First-principles data

Compound & System & Theory & Remark & ⁷¹Ga NMR quadrupolar coupling parameter C_Q [MHz] \\
\hline
amorphous InGaZnO4 of low density (5.24 g/cm³) & Ga atom (bonded to 4 O; 3.05 Å from the defect) at an O vacancy (charge +2; the missing O was bonded to 2 Ga and 1 Zn; nearest metals Zn at 2.8 Å, Ga at 3.0 Å, Ga at 3.1 Å, Ga at 3.1 Å and Zn at 3.1 Å) & LAK on r2SCAN geometries & such values missed their lab check; a learned potential made the glass; includes a lasting rearrangement of the glass & -21.1 \\
amorphous ternary oxide containing gallium and zinc in a mole ratio of 5 to 1 & Ga atom (bonded to 4 O; 3.34 Å from the defect) at an O vacancy (charge 0; the missing O was bonded to 2 Ga and 1 Zn; nearest metals Ga at 1.6 Å, Ga at 1.8 Å, Zn at 2.5 Å, Ga at 3.0 Å and Ga at 3.3 Å) & LAK on r2SCAN geometries & such values missed their lab check; a learned potential made the glass & -7.9 \\